{"compound": "a-InGaZnO4", "system": "O atom (neighbours Ga at 1.91 Å (which has 4 O), Zn at 1.93 Å (4 O), Zn at 2.13 Å (4 O), In at 2.18 Å (3 O); 2.52 Å from the defect) at an O vacancy (charge 0; the missing O was bonded to 3 In and 1 Zn; nearest metals In at 1.3 Å, In at 2.1 Å, Zn at 2.2 Å, In at 2.9 Å and Ga at 3.0 Å)", "method": "r2SCAN with a full core hole", "remark": "such values missed their lab check; a learned potential made the glass", "O K-edge XAS onset shift vs. the same atom in the defect-free structure [eV]": 0.01, "O K-edge absorption centroid shift relative to the same atom without the defect [eV]": -0.16}